Crystal  System  Method  Remark  W 4f7/2 XPS peak position on a Fermi-referenced binding-energy scale calibrated with one measured line [eV]  W 4f7/2 core-level shift with respect to the substrate line [eV]
bare W(110)  surface W atom (bonded to 10 W, and to Ti of the adsorbate; 0.1 Å below the adsorbate-free surface's top heavy atom; W-W 2.63 to 3.27 Å, W-adsorbate Ti 3.26 Å) beside the adsorbed product of the step Ti(NMe2)4 → Ti(NMe2)3* + NMe2*, coverage 0.88 per nm²  RPBE ΔSCF on r²SCAN+rVV10 geometries  its lab check passed, but had no case like this; the product may have lower forms  31.02  -0.37